DFT results

Crystal	Space group	Case	Functional	Result
tetragonal Cu2YLaO2Te2	P4mm	-	PBE0	calculated largest energy gap near the Fermi level 2.719 eV; calculated ε(lowest unoccupied) − ε(highest occupied) 2.719 eV
NbFe2Pd	P4/mmm	neutral Fe-on-Nb antisite, 32-atom cell	DFT (PBEsol)	average DOS within approximately ±0.4 eV of the Fermi level 0.900 states/eV per atom; spin polarisation near the Fermi level -58.86 %; net spin magnetic moment per cell 28.55 Bohr magnetons; maximum spin magnetic moment on a single atom 2.854 Bohr magnetons